Simulation summary

| compound | case | method | remark | C_Q (e²qQ/h) of ¹⁷O [MHz] |
|---|---|---|---|---|
| low-density amorphous InGaZnO4 (4.75 g/cm³) | O atom (bonded to 2 In and 1 Zn; 3.50 Å from the defect) at an O vacancy (charge +2; the missing O was bonded to 1 In, 1 Ga and 1 Zn; nearest metals Zn at 1.7 Å, In at 2.3 Å, Ga at 2.3 Å, Ga at 3.3 Å and Zn at 3.5 Å) | LAK on r2SCAN geometries | such values missed their lab check; a learned potential made the glass | -4.98 |